Computed values

Calculations on the complex formed by a Cu interstitial and Hf-site Sr (Cuᵢ–Sr_Hf) in monoclinic HfO₂ (most stable geometry for each charge state) with DD-r²SCAN (remark: not checked against measurements) yield a trap level E_t − E_v (0/−) of 3.50 eV, a pressure derivative of the (0/-1) level position above the valence-band maximum of -23 meV/GPa and a d(E_C − E_T)/dp, 0/-1 level of 31 meV/GPa.
Calculations on Si-site Y (Y_Si) in Si₂CN₄ (space group Aea2, orthorhombic) with r²SCAN with HSE06 band edges + a polaron self-interaction correction (remark: less sure for a partly filled d or f shell; the host's gap may be too narrow; this method missed its lab check) yield a trap level E_t − E_v (0/−) of 1.43 eV and a trap depth E_c − E_t (0/−) of 4.34 eV.
With DD-RSH-CAM, we obtain for Ta-site Sr (Sr_Ta) in ferroelectric TaLiO₃ (space group R3c, rhombohedral) a trap level E_t − E_v (3+/+) of 2.13 eV, a trap depth E_c − E_t (3+/+) of 4.41 eV, a trap level E_t − E_v (+/3−) of 2.59 eV and a trap depth E_c − E_t (+/3−) of 3.95 eV.
With HSE, we obtain for the complex formed by an O interstitial and substitutional Se (Oᵢ–Se_Si) in diamond cubic Si (space group Fd3̄m, cubic) (most stable geometry for each charge state) a trap level E_t − E_v (+/0) of 0.94 eV, a pressure derivative of the (+1/0) level position above the valence-band maximum of -9 meV/GPa and a d(E_C − E_T)/dp, +1/0 level of -8 meV/GPa.